First-principles data

tetragonal GaFeY (space group P4/nmm, #129) ((110) biaxial strain, ε = -2%) was studied in DFT (PBEsol), where its reflectance at 589 nm equals 51.95 %, its refractive index at 589 nm equals 2.574, its extinction coefficient at 589 nm equals 2.942, its refractive index at 193 nm equals 1.479 and its extinction coefficient at 193 nm equals 1.885.

Within DFT (PBEsol), orthorhombic In$_2$CuNaSe$_4$ (space group Aem2, #39) is found to have a reflectance at 589 nm of 30.97 %, a refractive index at 589 nm of 2.746, an extinction coefficient at 589 nm of 1.371, a refractive index at 193 nm of 1.792 and an extinction coefficient at 193 nm of 1.800.

Within DFT (r2SCAN), Sc9In2GaN3 (space group P-3m1) (on the lattice of Ti9In2GaN3) is found to have a reflectance at 589 nm of 45.33 %, a refractive index at 589 nm of 4.301, an extinction coefficient at 589 nm of 1.835, a refractive index at 193 nm of 2.058 and an extinction coefficient at 193 nm of 1.519.

Within DFT (LDA), Al6N2P3As (space group P3m1) is found to have a reflectance at 589 nm of 27.20 %, a refractive index at 589 nm of 3.174, an extinction coefficient at 589 nm of 0.129, a refractive index at 193 nm of 1.780 and an extinction coefficient at 193 nm of 2.553.

tetragonal Zn$_2$AgPt$_3$ (space group P4/mmm, #123) was studied in GAM, where its reflectance at 589 nm equals 59.35 %, its refractive index at 589 nm equals 2.448, its extinction coefficient at 589 nm equals 3.493, its refractive index at 193 nm equals 1.421 and its extinction coefficient at 193 nm equals 1.583.

Within r2SCAN+rVV10, trigonal SnMoS$_2$Te$_2$ (space group P-3m1, #164) (using the ZrSnS$_2$Te$_2$ cell parameters) is found to have a reflectance at 589 nm of 33.78 %, a refractive index at 589 nm of 3.309, an extinction coefficient at 589 nm of 1.192, a refractive index at 193 nm of 1.191 and an extinction coefficient at 193 nm of 1.778.

Within DFT (PBEsol), cubic GaNiW$_6$ (space group Pm-3, #200) is found to have a reflectance at 589 nm of 59.55 %, a refractive index at 589 nm of 3.837 and a refractive index at 193 nm of 2.078.

Within HSE06+BSE, cubic perovskite InLaO$_3$ is found to have a reflectance at 589 nm of 14.62 % and a refractive index at 589 nm of 2.238.